First-principles data

monoclinic HfO2 (P21/c), Nb on Hf's site next to Si on Hf's site, charge -1, spin 1, about C1 symmetry, nucleus: Nb with 7 O at 2.10 to 2.31 Å, part of the defect and with the most spin; HSE06 (remark: transition-metal guests' couplings missed their lab check; much of the isotropic part may be the PAW potential's error; the PAW potential put a test molecule's isotropic part far off; the orbital term is left out, and may be large); ⁹³Nb HFC principal value (smallest in magnitude): -196 MHz; ⁹³Nb principal hyperfine coupling constant of intermediate magnitude: -236 MHz; largest-magnitude principal value of the ⁹³Nb hyperfine tensor: -283 MHz; core-polarisation contribution to A_iso(⁹³Nb): -42.7 MHz